With HSE06 ΔSCF on r²SCAN+rVV10 geometries, we obtain for a surface Mg atom (bonded to 5 O, and to O of the adsorbate; level with the adsorbate-free surface's top heavy atom; one of 2 alike) beside intact adsorbed H2O2 on bare (100) face of MgO (adsorbate coverage of 0.71 per nm²) a ΔBE(Mg 2p3/2) vs. the substrate peak of 0.90 eV.